Computed values

tetragonal UPdAs2 (P4/nmm, #129) by DFT (r2SCAN) → net spin moment 0.00 μ_B/atom
monoclinic K6Fe2O5 (Cm, #8), +1.6% uniaxial strain along [001], other dimensions held by PBEsol+U → net spin moment 0.00 μ_B/atom
rhombohedral TmAgTe2 (R-3m, #166) by hybrid DFT (HSE06) → net spin moment 0.41 μ_B/atom
Ir2Co3PtAl2 (Pmmm), +1% biaxial strain in the (001) plane, other dimensions held by DFT (r2SCAN) → net spin moment 0.83 μ_B/atom
tetragonal TmMn2Ge2 (I4/mmm, #139), -1.5% biaxial strain in the (110) plane by DFT (PBEsol) → net spin moment 1.05 μ_B/atom
D019 Fe3Ga (P63/mmc), spins 120° order by DFT (r2SCAN) → net spin moment 0.00 μ_B/atom
Fe7Ni (Cmmm), +2.4% biaxial strain in the (001) plane by vdW-DF-C09 → net spin moment 2.03 μ_B/atom
tetragonal CoRh6Pd (P4/mmm, #123) by hybrid DFT (HSE06) → net spin moment 0.37 μ_B/atom
cubic BaCrF6 (Fm-3m, #225), spins up-up-down by DFT-LDA → net spin moment 0.08 μ_B/atom
tetragonal Al4Co5 (I4/mmm, #139) by DFT (r2SCAN) → net spin moment 0.74 μ_B/atom
tetragonal Sc4CoAg3 (P4/mmm, #123), +2.4% uniaxial strain along [001] by DFT (r2SCAN) → net spin moment 0.07 μ_B/atom
tetragonal VMn2Ge (P4/mmm, #123), on the lattice of VMn2Si by DFT (PBEsol) → net spin moment 0.23 μ_B/atom